First-principles data

Calculations on Gd₂SiBr₂ [P-3m1] with r²SCAN+rVV10 yield an average volume per atom of 29.3 Å³/atom.